r²SCAN run on HfMo4 (space group C2/m) finished: width of hyperbolic range = 0.00 eV, mean interband ε2 from 800 to 2500 nm = 52
r²SCAN run on BaCuO2Cl (space group Cmcm) finished: electrons per atom (filled shells, Ba 5p) = 5.9, band centre from the valence band top (filled shells, Ba 5p) = -10.87 eV, electrons per atom (filled shells, Cu 3d) = 9.0, band centre from the valence band top (filled shells, Cu 3d) = -3.02 eV, electrons per atom (filled shells, O 2p) = 5.1, band centre from the valence band top (filled shells, O 2p) = -2.64 eV
r²SCAN run on MgIr2B2 (space group I4/mmm) finished: mean interband ε2 from 800 to 2500 nm = 9.8
r²SCAN run on Pd12Sn3Bi (space group P4/mmm) finished: states at the Fermi level per eV per atom of its element (Pd 4d) = 0.15, states at the Fermi level per eV per atom of its element (Sn 5s) = 0.031, states at the Fermi level per eV per atom of its element (Sn 5p) = 0.20, states at the Fermi level per eV per atom of its element (Bi 6s) = 0.059, states at the Fermi level per eV per atom of its element (Bi 6p) = 0.48
r²SCAN run on BaRh2GaP (space group I4mm) finished: reflectance (450 nm) = 40 %, reflectance (550 nm) = 45 %, reflectance (633 nm) = 50 %, reflectance (650 nm) = 52 %
r²SCAN run on ScNiSn3 (space group Cmmm) finished: reflectance (450 nm) = 54 %, reflectance (550 nm) = 55 %, reflectance (633 nm) = 58 %, reflectance (650 nm) = 59 %
r²SCAN run on CsPO2Cl2 (space group Pnma) finished: electron effective mass = 0.96 electron masses
r²SCAN run on La2ScAl3 (space group R-3m) finished: elastic constant (C11) = 110 GPa, elastic constant (C12) = 18.8 GPa, elastic constant (C13) = 40.3 GPa, elastic constant (C33) = 138 GPa, elastic constant (C44) = 49.8 GPa, elastic constant (C14) = 4.0 GPa